Simulation summary

1. CoPtGeSi in No. 4, (001) facet, 5.5 Å film: DFT (PBEsol) surface energy 1.14 J/m²
2. face-centered cubic copper, (001) facet, 7.2 Å film: CHGNet 0.3.0 (machine-learned potential) surface energy 1.02 J/m² [measured: Cu (fcc, Fm-3m): mean surface energy = 1.7 J/m²]
3. B31 rhodium monogermanide, (001) facet, 9.7 Å film: rev-vdW-DF2 (remark: doubtful: it includes the strain energy of another functional's geometry) surface energy 1.79 J/m²
4. Sb2O3 in Pccn, (001) surface, 8.1 Å film: PBEsol+D3(BJ) (remark: doubtful: it includes the strain energy of another functional's geometry) surface energy 1.20 J/m²
5. griceite (lithium fluoride), (110) facet, 12.9 Å film: SevenNet-l3i5 (machine-learned potential) surface energy 0.75 J/m² [measured: LiF (Fm-3m): surface energy = 0.34 J/m² (single crystal)]
6. Pd3CuSn4 in P-3m1, (10-10) surface, 10.7 Å film: DFT (PBEsol) (remark: doubtful: it includes the strain energy of another functional's geometry) surface energy 1.02 J/m²
7. manganese diselenide in No. 205, (001) facet, 8.7 Å film: DFT (PBEsol) (remark: not the ground state) surface energy 0.73 J/m²
8. B2 MnRh, (110) facet, 12.7 Å film: PW91 (remark: doubtful: it includes the strain energy of another functional's geometry) surface energy 2.10 J/m²